{"compound": "Ni7Pd2", "space_group": "P-62m", "method": "DFT (PBEsol)", "ρ_calc [g/cm³]": 9.896, "mean NN distance [Å]": 2.407, "lattice parameter a [Å]": 6.923, "c-axis lattice parameter [Å]": 2.522, "average of the 11 shortest interatomic distances from the Pd site [Å]": 2.543}